adsorbate-free In₀.₅Ga₀.₅As(110), recoil ejection of Ga from the surface, kick along the outward normal to the Ga atom, which has 3 Ga-As bonds to the surface and lies 0.84 Å below the highest atom, 1.46 nm² cell at 0 K, one trajectory after a recoil of 6.373 eV
functional: r2SCAN molecular dynamics
instantaneous Ek of Ga in the surface-normal direction at 113.87 fs: 1.83 eV
instantaneous Ek of Ga in the surface-normal direction at 139.46 fs: 1.33 eV
instantaneous Ek of Ga in the surface-normal direction at 169.72 fs: 0.94 eV
instantaneous Ek of Ga in the surface-normal direction at 198.54 fs: 0.77 eV